gas-phase dissociation V(iPr)Cl3 → VCl3 + iPr | PBE0-D3(BJ)//ωB97X-D3(BJ) (remark: not checked against measurements) | bond dissociation energy at 0 K 1.57 eV
gas-phase dissociation SiI(NMe2) → SiI + NMe2 | PBE0-D3(BJ)//ωB97X-D3(BJ) (remark: not checked against measurements) | bond dissociation energy at 0 K 3.77 eV
gas-phase dissociation Htriaz → CH3CHNNNHCH(CH3)2 + CH3, parent molecule: 1,3-diisopropyltriazene | B2GP-PLYP-D3(BJ)//ωB97X-D3(BJ) (remark: not checked against measurements) | bond dissociation energy at 0 K 2.97 eV
gas-phase dissociation Hf(OEt) → Hf + OEt | CCSD(T)//ωB97X-D3(BJ) (remark: not checked against measurements; an atom's spin-orbit lowering may be too small; a structure keeps a stray imaginary mode) | bond dissociation energy at 0 K 5.33 eV
gas-phase dissociation 1,3-C4F6 → C2F3 + C2F3, parent molecule: hexafluoro-1,3-butadiene | CCSD(T)//ωB97X-D3(BJ) (remark: not checked against measurements) | bond dissociation energy at 0 K 5.44 eV
the gas-phase dissociation SOBr2 → SOBr + Br | B2GP-PLYP-D3(BJ)//ωB97X-D3(BJ) (remark: not checked against measurements) | bond dissociation energy at 0 K 1.58 eV
the gas-phase dissociation Ga(OMe) → Ga + OCH3 | CCSD(T)//ωB97X-D3(BJ) (remark: not checked against measurements) | bond dissociation energy at 0 K 4.15 eV
reaction Te(SiH₃)(g) → Te(g) + SiH₃(g) | CCSD(T)//ωB97X-D3(BJ) (remark: not checked against measurements) | bond dissociation energy at 0 K 2.57 eV